Calculated properties

RPBE predicts that Mg_Cu substitution at the (101)[010] STGB in θ-CuAl₂ (1.08 solute atoms/nm²) (remark: not checked against measurements; a lower structure of the clean boundary exists) has a ΔE_seg, most stable site, referenced to the like site in bulk CuAl₂ (negative for binding) of -0.32 eV.